Relaxed structures from a DFT study of an ordered monolayer of the phosphonic acid C11H25O4P (R-PO(OH)2 → RPO3H* + H*, R = 11-hydroxyundecyl, H* on a surface anion) on bare α-Al2O3(0001)

They can include metastable forms, forms that only their symmetry keeps from distorting, and reference structures, such as a clean host or a free molecule. Many lattices were held, and may come from another functional. Learned potentials proposed many of the starting structures, and made any amorphous part.

A slab (24 Al, 22 C, 50 H, 44 O and 2 P atoms), relaxed in rev-vdW-DF2 with the first 15 atoms held:
142
Lattice="2.6948 7.7793 0 -5.3896 6.2234 0 0 0 42" pbc="T T F"
Al -0.897 4.668 1
Al -5.389 6.224 1
Al -1.796 9.335 1
O -0.621 3.009 1.137
O -2.472 5.258 1.137
O 0.401 5.737 1.137
O -4.091 7.293 1.137
O -1.519 7.677 1.137
O 1.121 8.369 1.137
O -3.37 9.925 1.137
O -0.498 10.404 1.137
O -2.417 12.344 1.137
Al 0.899 2.594 2.002
Al -3.592 4.149 2.002
Al 0.001 7.261 2.002
Al -1.796 2.072 2.299
Al 1.798 5.188 2.298
Al -2.695 6.743 2.299
O -0.215 1.627 3.289
O -2.196 3.652 3.296
O 0.63 4.044 3.297
O -3.876 5.599 3.278
O -1.12 6.302 3.298
O 1.398 6.783 3.288
O -3.087 8.346 3.316
O -0.293 8.712 3.312
O -2.014 10.944 3.314
Al -0.892 4.667 4.167
Al -5.387 6.227 4.174
Al -1.794 9.333 4.209
Al -0.007 7.272 4.649
Al -4.488 8.815 4.644
Al -0.897 11.908 4.63
O -2.272 5.133 5.432
O -2.414 12.55 5.448
O -0.604 3.254 5.485
O 0.197 5.61 5.457
O -4.258 7.192 5.473
O 1.289 8.287 5.477
O -1.553 7.918 5.573
O -3.193 9.819 5.599
O -0.708 10.268 5.561
Al 1.768 5.246 6.336
Al -1.743 2.134 6.412
Al -2.689 6.646 6.372
Al -0.956 4.677 6.795
Al 2.691 7.781 6.788
Al -1.825 9.324 6.858
O 1.542 6.59 7.528
O -0.459 1.548 7.587
O -2.129 3.558 7.617
O -3.814 5.838 7.557
O -1.259 6.3 7.602
O 0.636 4.141 7.734
O -2.051 10.902 7.826
O -0.353 8.786 7.913
O -3.039 8.388 8.022
H 0.619 4.748 8.528
Al 0.172 7.062 8.528
H -2.624 7.658 8.539
H 0.016 9.449 8.541
Al -3.454 4.434 8.559
H -2.672 10.892 8.586
Al 0.575 2.339 8.744
O -0.015 5.722 9.777
O -2.194 12.465 9.801
O -4.47 7.195 9.94
O 1.207 7.921 9.857
O -2.344 4.623 10.008
O -0.152 3.28 10.137
P -2.738 13.817 10.324
P -0.874 4.615 10.432
H -2.301 6.63 11.789
H -0.612 7.148 11.881
C -2.769 13.713 12.128
C -0.895 5.022 12.184
H 0.104 1.836 12.409
C -1.359 6.482 12.35
H 1.965 6.641 12.397
H 1.137 9.035 12.389
H -4.44 5.671 12.455
H 0.114 4.87 12.606
H -1.584 4.326 12.692
C -0.545 1.017 12.767
H -2.985 8.488 13.372
H -1.298 9.018 13.404
C -1.571 6.906 13.803
C -2.029 8.363 13.919
C -0.566 1.027 14.297
H -2.32 6.245 14.283
H -2.001 2.629 14.359
H -0.317 3.156 14.362
H -0.631 6.769 14.374
H -4.948 7.007 14.691
H 1.446 8.022 14.679
C -1.004 2.403 14.792
H -3.643 10.403 14.998
H -1.959 10.952 14.991
C -2.199 8.828 15.364
C -2.668 10.277 15.511
H -2.919 8.162 15.88
H -1.236 8.704 15.9
H -2.514 4.216 16.109
H -0.836 4.76 16.076
C -1.074 2.629 16.3
C -1.526 4.06 16.589
H 1.096 6.022 16.725
H -2.625 12.836 16.674
H -0.083 2.442 16.758
H 0.918 9.691 16.764
C -2.801 10.695 16.975
C -3.296 12.124 17.193
H -3.49 9.998 17.489
H -1.819 10.573 17.475
H -3.14 5.942 17.64
H -1.496 6.581 17.636
C -1.632 4.463 18.059
C -2.171 5.889 18.178
H -0.531 0.629 18.417
H -0.642 4.385 18.548
H 0.496 7.816 18.47
H -2.296 3.76 18.597
C 2.009 6.263 18.678
C 1.498 7.684 18.919
H -4.015 7.679 19.011
H -2.457 8.508 19.055
H -2.374 12.381 19.128
H 1.369 5.53 19.203
C -2.383 6.406 19.602
C -3.078 7.769 19.593
H -1.412 6.464 20.13
H -2.996 5.678 20.169
C 1.434 8.033 20.394
O 1.187 9.459 20.524
H 0.143 2.779 20.635
O 1.007 3.175 20.893
H 0.63 7.464 20.894
H 2.39 7.775 20.89
C -3.439 8.322 20.97
H 0.827 9.633 21.413
H -2.546 8.729 21.475
H -3.832 7.507 21.613
